DFT results

Compound & Space group & System & Functional & Remark & Result \\
\hline
dissociative electron attachment to gas-phase OsH$_4$ yielding OsH$_3$⁻ + H & - & - & CCSD(T)//ωB97X-D3(BJ) & not checked against measurements; a ground state's spin is unsure & thermochemical threshold E$_{th}$(0 K) 1.80 eV \\
bare C54-TiSi2(001) & - & dichlorobis(cyclopentadienyl)hafnium adsorbed, 1.57 nm² cell & transition-state theory on r2SCAN+rVV10 & not checked against measurements; the adsorbed molecule has a nearly broken bond; the slab has a lower form & Arrhenius desorption activation energy of the intact molecule at 250 °C 2.34 eV; log10 of the prefactor of molecular desorption in s⁻¹ at 250 °C 18.1; log10 of the molecular desorption rate constant in s⁻¹ at 150 °C -9.7; log10 of the molecular desorption rate constant in s⁻¹ at 250 °C -4.3; log10 of the molecular desorption rate constant in s⁻¹ at 350 °C -0.8; log10 of the molecular desorption rate constant in s⁻¹ at 450 °C 1.8 \\
CuCl$_2$(001) facet & - & reaction Cu* + Cl* + HI(g) → CuI* + HCl(g) at a top Cu atom (originally bonded to 4 Cl), cell area 1.67 nm² & HSE06-D3(BJ)//r2SCAN+rVV10 & not checked against measurements; a lower magnetic state may exist; its electronic state is in doubt & reaction energy for uptake of the ligand -0.30 eV \\
trigonal Ta$_2$N & P$\bar{3}$m1 & single-crystalline, (0001) top surface, I ∥ [11$\bar{2}$0], specularity parameter p = 0 at all surfaces & r2SCAN + a Boltzmann size-effect model & not checked against measurements; its bulk resistivity comes from a calculation that missed its lab check & ρ(295 K) of a square wire, w = h = 5 nm 46.5 μΩ·cm; ρ(295 K) of a square wire, w = h = 10 nm 34.0 μΩ·cm; ρ(295 K) of a square wire, w = h = 20 nm 27.8 μΩ·cm \\
wurtzite AlN & P63mc & O on N's site next to a vacancy of N, charge -1, spin 1/2, about Cs symmetry, nucleus: Al with 4 N at 1.88 to 1.91 Å, 3.44 Å from the atom with the most spin, mean of 2 alike & HSE & the isotropic part lacks core polarization & smallest-magnitude principal value of the ²⁷Al hyperfine tensor 14.6 MHz; ²⁷Al principal hyperfine constant A$_{ii}$ (middle in magnitude) 14.7 MHz; largest-magnitude principal component of A(²⁷Al) 18.0 MHz \\
interstitial O$_2$ molecule in amorphous In-Ga-Zn oxide (In:Ga:Zn = 3:1:1) & - & next to a void, where at charge 0 it settles as molecular O$_2$ in the triplet state, both O atoms lacking bonds to metal cations & HSE06 (relaxed in HSE06) & a learned potential made the glass; not checked against measurements, and a related check on crystals missed; one site in one model & effective electron–electron correlation energy U 0.58 eV \\
decomposition of adsorbed Mo(CO)2(NO) to adsorbed Mo(CO)(NO) and adsorbed CO on the Mo(321) surface & - & - & r2SCAN+rVV10//rev-vdW-DF2 & the same calculation in rev-vdW-DF2 missed its lab check; the saddle has no imaginary mode on a rigid slab & intrinsic activation energy of the surface step, from the adsorbed reactant 0.55 eV \\
Ruddlesden-Popper Sr4Ti3O10 & - & (001) film at -1% biaxial strain, space group Cmce & r2SCAN+rVV10 & not checked against measurements & E(strained) − E(stress-free) 42.5 meV per formula unit; ⟨σ$_∥$⟩ (tension positive) -3.3 GPa \\
amorphous InGaZnO4 of low density (4.75 g/cm³) & - & Ga atom (bonded to 4 O at 1.84 to 1.88 Å), defect-free, quenched sample 8 & LAK on r2SCAN geometries & such values missed their lab check; a learned potential made the glass & C_Q (e²qQ/h) of ⁷¹Ga -8.9 MHz \\
gas-phase dissociative electron attachment e⁻ + GaCl2(OiPr) → GaCl2 + OiPr⁻ & - & - & PBE0-D3(BJ)//ωB97X-D3(BJ) & not checked against measurements & thermochemical threshold E$_{th}$(0 K) 1.90 eV \\
transition state of the gas-phase reaction Si(CH3)2(N(CH3)2)2 + cyclo[NHSiH2NHSiH2] → Si(CH3)2(N(CH3)2)(NHSiH2NHSiH2N(CH3)2) & - & singlet path; second reactant: a molecular model of a silazane ring of two Si; surface modeled: silicon nitride & ωB97X-D3(BJ) & - & magnitude of the imaginary vibrational frequency 160 cm^-1; Hirshfeld partial charge summed over the first reactant's atoms 0.10 e \\
Si$_{36}$O$_{75}$H$_6$ model of amorphous SiO$_2$ with a 1:6 OH-to-Si ratio & - & one NH3 molecule & PBE0-D3(BJ) on r2SCAN+rVV10 geometries & not checked against measurements; the glass is a bond-switching model & solution energy at the most stable site (relative to the free gas, negative if bound, median of 5 cells) -0.83 eV \\